First-principles data

Q: What does PBEsol+U give for BaFe2S4 (P6322) (+2% [11-20] uniaxial strain)?
A: The highest spin moment of any atom is 3.512 μB.

Task: estimate the DFT (PBE) result for CdCuF4 (P4/mmm) (remark: not the ground state).
Answer: highest spin moment of any atom 0.881 μB

Q: What does DFT (PBE) give for Se5TaV (I4mm) (remark: doubtful)?
A: The highest spin moment of any atom is 0.455 μB.

Task: estimate the hybrid DFT (HSE06) result for HfO6RuSn2 (P4/mmm).
Answer: highest spin moment of any atom 1.400 μB